[OFR2] cubic Ba₄SrB₃N₆ (Im-3m), Ca on the Ba site, site fraction 1/8: density of states within about 0.4 eV of the Fermi level = 0.438 states/eV per atom